First-principles data

MgAu4Zn5 (C2/m); r2SCAN; plasma energy: 7.53 eV; √⟨v_F²⟩: 12.1 ×10⁵ m/s; product of electrical resistivity ρ and carrier mean free path λ: 11.0 ×10⁻¹⁶ Ω m²; ω$_p$,min: 7.12 eV; ħω_p (max): 8.27 eV; resistivity–mean free path product along the best axis: 9.39 ×10⁻¹⁶ Ω m²